CuCsF3 [P4/mbm] was studied in EV93, where its magnetic moment equals 0.08 μB per atom.
Within BEEF-vdW, a (100)-oriented Rh6IrFe2 surface [C2/m] (12.4 Å slab) is found to have a work function of 5.11 eV.
The neutral Zr vacancy (V_Zr) in NiTi2ZrSi4 [Pm] (32-atom cell, chemical potentials of the pure elements) was studied in SevenNet-0 (machine-learned potential), where its formation energy equals 2.94 eV.
SnAu3Pd4 [I4/mmm] was studied in HSE12s, where its calculated band gap equals 0.00 eV.
Within GGA-PBEsol, a (100)-oriented tetragonal silver tantalate surface (8.3 Å slab) is found to have an ionization energy of 5.92 eV.
Within GW (G0W0@r²SCAN), SrI2 [R-3m] is found to have a calculated band gap of 5.97 eV.
a (10-10)-oriented Bi2NiAu surface [P-3m1] (11.3 Å slab) was studied in HSE06 hybrid DFT, where its density of states within about 0.2 eV of the Fermi level equals 0.336 states/eV per atom.
Within r²SCAN+rVV10, PdSrF6 [R-3m] (remark: doubtful) is found to have an electron effective mass of 1.50 electron masses.
Sb substituting for S (Sb_S) in K2MoO2S2 (potassium dioxodithiomolybdate) [C2/c] (1 in every 8 substituted) was studied in SOGGA (remark: doubtful: it includes the strain energy of another functional's geometry), where its substitution energy equals 2.95 eV.
Within r2SCAN meta-GGA, InCu [P4/mmm] is found to have a volume of 17.0 Å³ per atom.
Se substituting for O (site 2 of 3) in Sn5O6 [P21/c] (1 in 24) was studied in HSE06 hybrid DFT, where its calculated widest gap near the Fermi level equals 2.194 eV and its calculated gap between filled and empty levels equals 2.194 eV.
Within GGA-PBEsol, a (100)-oriented CuPdSrGe2 surface [I-4m2] (6.5 Å slab) is found to have a surface energy of 1.10 J/m².
a (010)-oriented ZnCd3S3Se surface [Cm] (8.1 Å slab) was studied in GGA-PBEsol, where its ionization energy equals 6.05 eV.
AlIn5 [Fmmm] was studied in HSEsol, where its density of states within about 0.4 eV of the Fermi level equals 0.381 states/eV per atom.
NiCu3IrTa [R3m] was studied in SevenNet-l3i5 (machine-learned potential), where its transverse speed of sound in a polycrystal equals 2.025 km/s and its elastic Debye temperature equals 291.1 K.
Within GGA-PBEsol, Al3InP2Sb2 [P3m1] is found to have a lowest optical phonon at the zone centre (negative if imaginary) of 39.79 cm⁻¹.
Within PBEsol+DMFT, V5Cs2O13 [I4mm] is found to have a largest lasting moment of a d shell in the paramagnet of 0.837 μB and a largest instantaneous moment of a d shell of 1.614 μB.
Cu7Rh [Fm-3m] was studied in r2SCAN meta-GGA, where its density of states within about 0.4 eV of the Fermi level equals 0.466 states/eV per atom.
A neutral Cr-on-Cd antisite (Cr_Cd) in CrCdF6 [R-3] (32 atoms per supercell) was studied in r2SCAN meta-GGA, where its mean outward shift of the defect site's first shell of neighbours equals -0.292 Å and its largest shift of a host atom equals 0.352 Å.
A neutral H interstitial in Al2CO [I-42d] (32-atom cell, from the pure elements) was studied in r2SCAN meta-GGA, where its formation energy equals 2.16 eV.
InPd2Zr3 [P4/mmm] was studied in MACE-MPA-0 (machine-learned potential), where its lowest optical phonon at the zone centre (negative if imaginary) equals 56.31 cm⁻¹.
Within HSE06 hybrid DFT, the (10-10) surface plane of CsIBr2 (cesium dibromoiodate(I)) [R-3m] (7.4 Å slab) is found to have an ionization energy of 6.64 eV.
AlAgMg2S4 [I-42m] was studied in PBEsol+D3(BJ), where its hole mass (harmonic mean over directions) equals 1.652 m_e.
A slab cut parallel to the (11-20) plane of SnPbTe2 (slab thickness ca. 9 Å, Miller indices {110} in the underlying cubic lattice, S substitution at the outermost Te positions) was studied in HSE06 hybrid DFT, where its electron affinity equals 3.46 eV.